Calculated properties

La4SnSb2Te (space group I-4m2); r2SCAN+rVV10; volume per atom: 35 Å³ per atom
Tc₂Nd₂O₇ (space group Fd-3m, No. 227); r²SCAN; ratio of bulk modulus to shear modulus: 2.10; longitudinal sound velocity v_L: 6.82 km s⁻¹; shear wave velocity: 3.68 km s⁻¹; Debye sound velocity v_D: 4.11 km s⁻¹; characteristic Debye temperature Θ: 521 K; κ_ph,min: 1.4 W/m-K
CeAgCs₂I₆ (space group Fm-3m, No. 225); r2SCAN+U; net spin moment: 0.1 μ_B/atom
Zr3TiSb4 (space group R3); r²SCAN; unscreened free-electron (Drude) plasma energy: 3.59 eV; lowest bulk plasmon energy: 17.25 eV; solar absorptance at zero transmittance: 50 %; visible light transmittance of a 10 nm film: 26 %; width of the hyperbolic region: 0.00 eV; mean interband ε″ (800–2500 nm): 20
Am₃AlNiS₇ (space group P6₃, No. 173); r²SCAN; VB effective density of states at 300 K: 5e+20 per cm³; energy separation to the next valence band of the same spin: 0.00 eV; E_VBM − E_VBM(opposite spin): 0.41 eV
VB (space group I4₁/amd, No. 141); r²SCAN (remark: metallic, and in good metals electrons carry most of the heat); electronic thermal conductivity LσT at 300 K (Wiedemann–Franz): 55 W/m-K; ratio of bulk modulus to shear modulus: 1.18; longitudinal sound velocity v_L: 10.4 km s⁻¹; shear wave velocity: 6.54 km s⁻¹; Debye sound velocity v_D: 7.20 km s⁻¹; characteristic Debye temperature Θ: 1032 K; κ_ph,min: 3.0 W/m-K
BePt₄Th₂Si₃ (space group P-4m2, No. 115); r²SCAN; average Bader charge of Th: 1.96 e; average Bader charge of Pt: -1.89 e; average Bader charge of Be: 1.43 e; average Bader charge of Si: 0.74 e
ordered Ga₀.₈₇₅Al₀.₁₂₅Sb (space group F-43m, No. 216); r2SCAN+rVV10; stiffness matrix element C11: 88.5 GPa; stiffness matrix element C12: 40.0 GPa; stiffness matrix element C44: 43.7 GPa